Computed values

V2NbMoS8 (Imm2) | PBEsol+DMFT | largest paramagnetic-state d-shell local moment at long times 0.575 μ_B | largest equal-time local magnetic moment of any d shell 1.837 μ_B
TiPdSi (#62) | PBEsol+DMFT | largest paramagnetic-state d-shell local moment at long times 0.076 μ_B | largest equal-time local magnetic moment of any d shell 1.630 μ_B
RuNi7 (#225), Co incorporated on the Ru sublattice, substituted fraction x = 1/4 | PBEsol+DMFT | largest paramagnetic-state d-shell local moment at long times 1.455 μ_B | largest equal-time local magnetic moment of any d shell 1.789 μ_B
karrooite (MgTi2O5), vanadium incorporated on the Mg sublattice, substituted fraction x = 1/6 | PBEsol+DMFT | largest paramagnetic-state d-shell local moment at long times 1.934 μ_B | largest equal-time local magnetic moment of any d shell 2.159 μ_B
GdMnSb2O8 (P2) | PBEsol+DMFT | largest paramagnetic-state d-shell local moment at long times 3.919 μ_B | largest equal-time local magnetic moment of any d shell 3.994 μ_B
CsAgRuCl6 (#149) | PBEsol+DMFT | largest paramagnetic-state d-shell local moment at long times 1.723 μ_B | largest equal-time local magnetic moment of any d shell 2.104 μ_B
kagome FeGe | PBEsol+DMFT | largest paramagnetic-state d-shell local moment at long times 1.022 μ_B | largest equal-time local magnetic moment of any d shell 1.919 μ_B
MnFeCo2 (#123), Zn incorporated on the Fe sublattice, substituted fraction x = 1/8 | PBEsol+DMFT | largest paramagnetic-state d-shell local moment at long times 3.344 μ_B | largest equal-time local magnetic moment of any d shell 3.546 μ_B